Crystal & System & Method & Remark & Result \\
\hline
bare Ir(111) surface & Mo atom (in Cl2MoO; bonded to O and 2 Cl, and to 2 Ir of the surface) of the adsorbed product of the step MoO2Cl2 → MoOCl2* + O*, areal coverage of 0.98 per square nanometer & RPBE ΔSCF on r2SCAN+rVV10 geometries & not checked against measurements; the product may have lower forms; less sure for a transition metal in a compound & work-function-corrected Mo 3d5/2 BE shift (adsorbate-free surface Φ added) relative to Mo coordinated by 2 O and 2 Cl in gas-phase MoO$_2$Cl$_2$ -4.60 eV \\
bare Ge(100), with buckled dimers (p(2×2)) & Mo atom (bonded to O and 4 Cl) of intact adsorbed MoOCl4, coverage 0.78 per nm² & PBEsol ΔSCF on r2SCAN+rVV10 geometries & not checked against measurements; at best metastable, as a reacted form is lower; less sure, as electrons probably drifted into a level that the hole pulls down; less sure for a transition metal in a compound & Mo 3d5/2 core-level binding energy shift ΔE$_B$ referenced to Mo coordinated by O and 4 Cl in the free MoOCl$_4$ molecule -4.80 eV \\
fluorinated wurtzite ZnO(10$\bar{1}$0) slab, 11.9 F per nm² & Mo atom (bonded to 6 F, and to O of the surface) of intact adsorbed MoF6, areal coverage of 0.75 per square nanometer & PBEsol ΔSCF on r2SCAN+rVV10 geometries & not checked against measurements; the surface is metastable, as it has a lower form; partly dissociated, with a bond stretched by over 18%; at best metastable, as a reacted form is lower; a bond of the surface opens; less sure, as electrons probably drifted into a level that the hole pulls down; less sure for a transition metal in a compound & Mo 3d5/2 chemical shift referenced to the molybdenum atom bonded to 6 F in the free MoF$_6$ molecule -2.61 eV \\
a-Al$_2$O$_3$ with OH coverage of 7.2 nm⁻² & Mo atom (in C12H31MoN4; bonded to 4 N, and to O of the surface) of reacted Mo(NtBu)2(NMe2)2 (turned into C12H31MoN4 (with H from the slab, on O)), areal coverage of 0.45 per square nanometer & HSE06 ΔSCF on r2SCAN+rVV10 geometries & not checked against measurements; one small patch, and a learned potential made the glass; the surface is metastable, as it has a lower form; other products may be lower; less sure for a transition metal in a compound & core-level Mo 3d5/2 binding-energy shift (relative to Mo bonded to 4 N in gaseous Mo(NtBu)2(NMe2)2) 0.80 eV \\